compound & symmetry & system & functional & median optical transition energy [eV] \\
\hline
triclinic Hg$_{3}$GeO$_{4}$ & P1 & - & r²SCAN & 5.568 \\
tetragonal Na$_{2}$HF & P4/mmm & - & LDA & 6.944 \\
TlI-type SnS & - & +1.6% strain along [010], no Poisson relaxation & TASK & 3.803 \\
Ga2SeSTe & No. 9 & - & LAK & 5.508 \\